DFT results

crystal & symmetry & system & functional & remark & result \\
\hline
Co₂Ni₂Al₃In & I4mm & - & DFT-PBEsol & - & electronic DOS in a window of about ±0.4 eV centered on the Fermi energy 0.546 states/eV per atom; mixing energy relative to CoNiIn₂ and CoNiAl₂ in the P4/mmm structure 45.16 meV per atom \\
SnGe₄Se₂Te₃ & Cm & As replacing Se (As(Se)) (site 2 of 2), 1 in 6 & DFT-PBE & doubtful: it includes the strain energy of another functional's geometry & energy of substitution 0.81 eV \\
CuS & Cmcm & P replacing S (P(S)) (5-fold site), 16.7% P & MS2 & - & electronic DOS in a window of about ±0.4 eV centered on the Fermi energy 0.411 states/eV per atom \\
Au₂Cu₂InSn₃ & P3m1 & - & revPBE+D3(BJ) & - & electronic DOS in a window of about ±0.4 eV centered on the Fermi energy 0.310 states/eV per atom \\
Cr₃MoFeCoB₄ & Pm & - & SevenNet-l3i5 (machine-learned potential) & - & Hill shear modulus 127.9 GPa; aggregate Young's modulus Y (VRH) 334.7 GPa; highest phonon frequency at q = 0 for the cell used in the calculation 675.5 1/cm; mixing energy relative to Mo₄FeCoB₄ and Cr₄FeCoB₄ in the P4/m structure 22.93 meV per atom; ν_VRH 0.309; polycrystalline P-wave velocity 7.945 km/s \\
Ge₂BiSb₃Te₈ & Cm & 2D sheet, 1 layer & r2SCAN+rVV10 & doubtful: it includes the strain energy of another functional's geometry & formation enthalpy -0.07 eV atom⁻¹ \\
Sc2Ge2S5 & - & N substituting for S (next to 6 Ge) in a sheet, 20% N & hybrid DFT (HSE06) & doubtful & total spin moment m_s of the cell 0.500 Bohr magnetons; largest atomic spin magnetic moment 0.138 Bohr magnetons \\
WMo₆(11-20) & R-3 & 5.9 Å film & DFT (r2SCAN) & - & work function 4.26 eV \\
SnGe & P6₃mc & - & r2SCAN+D3(BJ) & doubtful: it includes the strain energy of another functional's geometry & formation enthalpy 0.04 eV atom⁻¹ \\
NiBrI & R3m & Cl replacing Br (Cl(Br)), 1 in 8 & PBE+D3(BJ) & - & total spin moment m_s of the cell 0.001 Bohr magnetons; largest atomic spin magnetic moment 1.271 Bohr magnetons \\
Mg₁₄SiBi & Amm2 & neutral vacancy on the Mg sublattice (V(Mg)) (site 5 of 7), 32-atom cell & DFT-PBE & - & mean outward NN displacement Δr around the defect -0.046 Å; maximum host-atom displacement 0.740 Å \\
Fe₄Co & I4/m & - & DFT (r2SCAN) & - & electronic DOS in a window of about ±0.4 eV centered on the Fermi energy 0.478 states/eV per atom; spin polarisation near the Fermi level -44.75 %; largest atomic spin magnetic moment 2.808 Bohr magnetons \\